Simulation summary

r2SCAN+D3(BJ) run on cassiterite (SnO2), -4.5% (001) biaxial strain finished: energy relative to the unstrained cell = 55.98 meV/atom, mean in-plane stress, positive in tension = -16.77 GPa
GGA-PBEsol run on MgGeO3 ilmenite finished: elastic constant C13 = 84.36 GPa, elastic constant C33 = 291.7 GPa, elastic constant C44 = 85.59 GPa, Poisson's ratio (Hill average) = 0.264, longitudinal speed of sound in a polycrystal = 7.946 km/s, transverse speed of sound in a polycrystal = 4.502 km/s; vs measured: longitudinal speed of sound = 7.97 km/s (ilmenite structure, polycrystal), transverse speed of sound = 4.21 km/s (ilmenite structure, polycrystal)